PBE+D3(BJ) gives trigonal In2AlSbAs2 (P3m1) (remark: doubtful: it includes the strain energy of another functional's geometry) a formation energy per atom of -0.14 eV/atom.
PBE predicts that neutral O_i in orthorhombic CaH2 (48 atoms/cell) has a theoretical maximum gap around the Fermi energy of 3.115 eV and a theoretical occupied-unoccupied gap of 3.115 eV.